Calculated properties

According to DFT (PBEsol), the (100) surface of InAl2Sb3 [C2] (6.7 Å film) has a VBM depth below vacuum of 4.81 eV.

At the SevenNet-l3i5 (machine-learned potential) level, BaCa2Ni3Sn3Ge6 [Fmm2] shows a S-wave velocity of the polycrystalline material of 1.660 km/s and a Debye temperature from elastic constants of 201.7 K.